Computed values

BH2OC(CH3)(CHC(CH3)(O)) adsorbed on Ir(111) by r2SCAN+rVV10//rev-vdW-DF2 (remark: the same calculation in rev-vdW-DF2 missed its lab check on binding energies; some starts fell apart, so it may be short-lived) → G_ads (harmonic), 10 Pa, 200 °C -1.35 eV, G_ads (harmonic), 10 Pa, 300 °C -1.05 eV, G_ads (harmonic), 10 Pa, 400 °C -0.76 eV
Zn(C2H5)(acac) on Cu(111), acac: acetylacetonate by r2SCAN+rVV10//rev-vdW-DF2 (remark: the same calculation in rev-vdW-DF2 missed its lab check on binding energies) → G_ads (harmonic), 10 Pa, 200 °C -0.31 eV, G_ads (harmonic), 10 Pa, 300 °C -0.03 eV, G_ads (harmonic), 10 Pa, 400 °C 0.24 eV
cyclopentadiene molecule adsorbed on the (110) face of molybdenum by optB88-vdW//rev-vdW-DF2 (remark: the same calculation in rev-vdW-DF2 missed its lab check on binding energies) → G_ads (harmonic), 10 Pa, 200 °C -1.05 eV, G_ads (harmonic), 10 Pa, 300 °C -0.77 eV, G_ads (harmonic), 10 Pa, 400 °C -0.49 eV
AlCl(ads) on RuAl(100) with Al termination by optB88-vdW//rev-vdW-DF2 (remark: the same calculation in rev-vdW-DF2 missed its lab check on binding energies) → G_ads (harmonic), 10 Pa, 200 °C -0.28 eV, G_ads (harmonic), 10 Pa, 300 °C -0.05 eV, G_ads (harmonic), 10 Pa, 400 °C 0.18 eV
AlHF2 adsorbed on the Al/Rh-terminated RhAl(110) surface by optB88-vdW//rev-vdW-DF2 (remark: the same calculation in rev-vdW-DF2 missed its lab check on binding energies) → G_ads (harmonic), 10 Pa, 200 °C -1.28 eV, G_ads (harmonic), 10 Pa, 300 °C -1.03 eV, G_ads (harmonic), 10 Pa, 400 °C -0.77 eV
O2 adsorbed on the Ni/Si-terminated NiSi(111) surface by rev-vdW-DF2 (remark: this method missed its lab check on binding energies) → G_ads (harmonic), 10 Pa, 200 °C -1.95 eV, G_ads (harmonic), 10 Pa, 300 °C -1.70 eV, G_ads (harmonic), 10 Pa, 400 °C -1.46 eV
SiI3CH3 adsorbed on Si-terminated hexagonal MoSi2(10-11) by r2SCAN+rVV10//rev-vdW-DF2 (remark: the same calculation in rev-vdW-DF2 missed its lab check on binding energies) → G_ads (harmonic), 10 Pa, 200 °C 0.64 eV, G_ads (harmonic), 10 Pa, 300 °C 0.91 eV, G_ads (harmonic), 10 Pa, 400 °C 1.18 eV
c-[C(CH2CH3)(SiI3)CHCHCHCH] adsorbed on CoSi2(111) with Si termination by rev-vdW-DF2 (remark: this method missed its lab check on binding energies) → G_ads (harmonic), 10 Pa, 200 °C 0.66 eV, G_ads (harmonic), 10 Pa, 300 °C 0.96 eV, G_ads (harmonic), 10 Pa, 400 °C 1.24 eV
adsorbed CH3CN on Co(0001) by optB88-vdW//rev-vdW-DF2 (remark: the same calculation in rev-vdW-DF2 missed its lab check on binding energies) → G_ads (harmonic), 10 Pa, 200 °C -0.40 eV, G_ads (harmonic), 10 Pa, 300 °C -0.15 eV, G_ads (harmonic), 10 Pa, 400 °C 0.11 eV
AlI3 adsorbed on Al/Co-terminated CoAl(110) by RPBE//rev-vdW-DF2 (remark: the same calculation in rev-vdW-DF2 missed its lab check on binding energies; an adsorbate has partly split) → G_ads (harmonic), 10 Pa, 200 °C -0.71 eV, G_ads (harmonic), 10 Pa, 300 °C -0.43 eV, G_ads (harmonic), 10 Pa, 400 °C -0.16 eV
RhI3/RhSi(011) (MnP-type, Si-terminated, axes b < a < c) by r2SCAN+rVV10//rev-vdW-DF2 (remark: the same calculation in rev-vdW-DF2 missed its lab check on binding energies) → G_ads (harmonic), 10 Pa, 200 °C -4.00 eV, G_ads (harmonic), 10 Pa, 300 °C -3.71 eV, G_ads (harmonic), 10 Pa, 400 °C -3.42 eV
SiBr2I2(ads) on Mo3Si(110) with Si termination by optB88-vdW//rev-vdW-DF2 (remark: the same calculation in rev-vdW-DF2 missed its lab check on binding energies) → G_ads (harmonic), 10 Pa, 200 °C -0.96 eV, G_ads (harmonic), 10 Pa, 300 °C -0.69 eV, G_ads (harmonic), 10 Pa, 400 °C -0.41 eV
MoCl5 adsorbed on the Mo/N-terminated (001) surface of β-Mo2N by RPBE//rev-vdW-DF2 (remark: the same calculation in rev-vdW-DF2 missed its lab check on binding energies) → G_ads (harmonic), 10 Pa, 200 °C -3.18 eV, G_ads (harmonic), 10 Pa, 300 °C -2.87 eV, G_ads (harmonic), 10 Pa, 400 °C -2.56 eV
CH2CCHCCH adsorbed on Al/Ir-terminated IrAl(110) by r2SCAN+rVV10//rev-vdW-DF2 (remark: the same calculation in rev-vdW-DF2 missed its lab check on binding energies) → G_ads (harmonic), 10 Pa, 200 °C -2.48 eV, G_ads (harmonic), 10 Pa, 300 °C -2.15 eV, G_ads (harmonic), 10 Pa, 400 °C -1.82 eV
SiH2Cl2 adsorbed on Ni-terminated δ-Ni2Si(100) (axes b < a < c) by RPBE//rev-vdW-DF2 (remark: the same calculation in rev-vdW-DF2 missed its lab check on binding energies) → G_ads (harmonic), 10 Pa, 200 °C 0.21 eV, G_ads (harmonic), 10 Pa, 300 °C 0.46 eV, G_ads (harmonic), 10 Pa, 400 °C 0.71 eV
HBr adsorbed on C49 TiSi2(021) with Si termination (a < c < b setting) by optB88-vdW//rev-vdW-DF2 (remark: the same calculation in rev-vdW-DF2 missed its lab check on binding energies; some starts fell apart, so it may be short-lived) → G_ads (harmonic), 10 Pa, 200 °C 0.72 eV, G_ads (harmonic), 10 Pa, 300 °C 0.92 eV, G_ads (harmonic), 10 Pa, 400 °C 1.13 eV